Computed values

## EuSnS2 (P2_1/c)
HSE06 results
calculated minimum vertical gap between the valence and conduction bands: 1.55 eV

## Ba2OF2 (Ibam)
r2SCAN results
calculated minimum vertical gap between the valence and conduction bands: 3.41 eV

## Nb2O2(SO4)3 (Pna21)
HSE06 results
calculated minimum vertical gap between the valence and conduction bands: 4.78 eV
bandgap calculated with spin–orbit coupling (SOC): 4.74 eV

## C18H42O2OsP2 (P-1)
HSE06 results
calculated minimum vertical gap between the valence and conduction bands: 3.65 eV
bandgap calculated with spin–orbit coupling (SOC): 3.49 eV
calculated E_g^dir (with SOC): 3.49 eV

## K2AmCl8 (C2/m)
HSE06 results
calculated minimum vertical gap between the valence and conduction bands: 1.84 eV

## MoOCl4 (P-1)
HSE06 results
calculated minimum vertical gap between the valence and conduction bands: 2.40 eV
bandgap calculated with spin–orbit coupling (SOC): 2.35 eV

## Na4TiS4 (P-42_1c)
HSE06 results
calculated minimum vertical gap between the valence and conduction bands: 3.40 eV
bandgap calculated with spin–orbit coupling (SOC): 3.38 eV

## FrAgF3 (I4/mcm)
HSE06 results
calculated minimum vertical gap between the valence and conduction bands: 2.12 eV
bandgap calculated with spin–orbit coupling (SOC): 2.12 eV

## Na3Tb2ScTe6 (C2/m)
HSE06 results
remark: 4f levels left out
calculated minimum vertical gap between the valence and conduction bands: 2.34 eV
bandgap calculated with spin–orbit coupling (SOC): 1.33 eV
calculated E_g^dir (with SOC): 2.05 eV

## Ta2Pt2GaAl (Pm)
r2SCAN results
calculated minimum vertical gap between the valence and conduction bands: 0.97 eV
bandgap calculated with spin–orbit coupling (SOC): 0.86 eV

## C12H36AgBiI12N4 (P-1)
r2SCAN+rVV10 results
calculated minimum vertical gap between the valence and conduction bands: 2.45 eV
bandgap calculated with spin–orbit coupling (SOC): 1.60 eV

## C15H15CuNO5 (P2_1)
HSE06 results
calculated minimum vertical gap between the valence and conduction bands: 3.45 eV

## Sr2USe4 (Pbam)
HSE06 results
calculated minimum vertical gap between the valence and conduction bands: 2.57 eV

## TmPO4 (I41/amd)
HSE06 results
remark: 4f levels left out
calculated minimum vertical gap between the valence and conduction bands: 8.13 eV

## Sr2La2MgMnO8 (Pmm2)
HSE06 results
calculated minimum vertical gap between the valence and conduction bands: 3.77 eV

## Rb2PbSi2O7 (C2/c)
r2SCAN results
calculated minimum vertical gap between the valence and conduction bands: 2.64 eV
bandgap calculated with spin–orbit coupling (SOC): 2.67 eV

## KBiCuCl6 (C2)
HSE06 results
calculated minimum vertical gap between the valence and conduction bands: 2.53 eV
bandgap calculated with spin–orbit coupling (SOC): 2.41 eV

## Ra2NpCmO6 (C2/m)
HSE06 results
calculated minimum vertical gap between the valence and conduction bands: 3.15 eV

## C26H36Cd2N2Se6 (P-1)
HSE06 results
calculated minimum vertical gap between the valence and conduction bands: 3.45 eV
bandgap calculated with spin–orbit coupling (SOC): 3.39 eV

## K3Sc2USe6 (C2/m)
HSE06 results
calculated minimum vertical gap between the valence and conduction bands: 1.14 eV

## Cs2NaCoO4 (P2_1/m)
HSE06 results
calculated minimum vertical gap between the valence and conduction bands: 2.92 eV
bandgap calculated with spin–orbit coupling (SOC): 2.92 eV

## CdBrF (P2_1/m)
HSE06 results
calculated minimum vertical gap between the valence and conduction bands: 3.77 eV
bandgap calculated with spin–orbit coupling (SOC): 3.72 eV

## Ba5Ga6O14 (Cmc2_1)
HSE06 results
calculated minimum vertical gap between the valence and conduction bands: 4.64 eV
bandgap calculated with spin–orbit coupling (SOC): 4.56 eV

## CsCaHCl2 (P4/mmm)
HSE06 results
calculated minimum vertical gap between the valence and conduction bands: 4.92 eV
bandgap calculated with spin–orbit coupling (SOC): 4.68 eV

## BaZnTe2O7 (Ama2)
GW (G0W0 from r2SCAN) results
calculated minimum vertical gap between the valence and conduction bands: 4.16 eV
Z_VBM: 0.77
quasi-particle pole strength at the conduction band bottom: 0.81
bandgap calculated with spin–orbit coupling (SOC): 4.14 eV
calculated E_g^dir (with SOC): 4.16 eV

## SrMn3(BO3)4 (C2)
HSE06 results
calculated minimum vertical gap between the valence and conduction bands: 1.30 eV

## Tl2PaNp2Se6 (C2/m)
HSE06 results
calculated minimum vertical gap between the valence and conduction bands: 2.05 eV

## K2YGaCl6 (R3)
r2SCAN+rVV10 results
calculated minimum vertical gap between the valence and conduction bands: 4.03 eV

## K2Be3SiAs4 (C222)
HSE06 results
calculated minimum vertical gap between the valence and conduction bands: 1.52 eV
bandgap calculated with spin–orbit coupling (SOC): 1.41 eV
calculated E_g^dir (with SOC): 1.41 eV

## RbCrI3 (C2/c)
HSE06 results
calculated minimum vertical gap between the valence and conduction bands: 2.42 eV
bandgap calculated with spin–orbit coupling (SOC): 2.30 eV

## ZrMoO5 (C2/c)
HSE06 results
calculated minimum vertical gap between the valence and conduction bands: 3.62 eV
bandgap calculated with spin–orbit coupling (SOC): 3.58 eV

## ErYCl3 (C2/m)
HSE06 results
remark: 4f levels left out
calculated minimum vertical gap between the valence and conduction bands: 1.38 eV